At the r²SCAN level, CaLa3Zn4 (space group P4/mmm) shows an unscreened Drude plasma frequency ħω_p of 3.42 eV, a smallest eigenvalue of the unscreened plasma frequency tensor of 3.28 eV, a position of the lowest plasmon resonance of 11.62 eV, a −Re(ε)/Im(ε) at a wavelength of 633 nm of 0.27, a solar absorptance of an opaque sample of 37 % and a T_lum (film thickness 10 nm) of 22 %.
At the r²SCAN level, YAuPb (space group F-43m) shows a formation energy from the elements of -0.82 eV per atom.
At the r²SCAN level, Ba8Pd5Au (space group I-4) shows a B_0 of 26 GPa.
At the r2SCAN shifted to the HSE06 gap level, inverse spinel NiIn2S4 (space group Imma) shows a refractive index in the long-wavelength limit of 2.71, an ε_∞ of 7.35, a refractive index n (λ = 589 nm) of 3.14, a birefringence in the long-wavelength limit of 0.075, a Δn at 589 nm of 0.218 and a direct absorption edge (α = 1 μm⁻¹) of 2.16 eV.
At the r2SCAN+rVV10 level, RbNa2ScI6 (space group R3) shows a Rb 4p PDOS per atom integrated over occupied states of 6.0, a DOS-weighted average of E − E_VBM over occupied Rb 4p states of -9.73 eV, a Sc 3d PDOS per atom integrated over occupied states of 1.6, an I 5p PDOS per atom integrated over occupied states of 5.5 and a DOS-weighted average of E − E_VBM over occupied I 5p states of -1.10 eV.
According to r2SCAN+rVV10, K2RhBr5 (space group Cmcm) has a density-of-states mass of conduction electrons of 1.6 m_e, a conduction-band effective DOS at 300 K of 5.3e+19 cm^-3, a gap to the next-higher conduction band of 0.89 eV, a hole mass of 4.2 m_e, a hole density-of-states effective mass of 8.7 m_e and a VB effective density of states at 300 K of 6.5e+20 cm^-3.
According to r²SCAN, Hf2ZnIn (space group P4/mmm) has a volume of 19.5 Å3/atom.
At the r²SCAN level, Y6AuP2Se3 (space group C2/m) shows a real part of the dielectric function at 633 nm of 0.55 and an ε_2 at 633 nm of 5.0.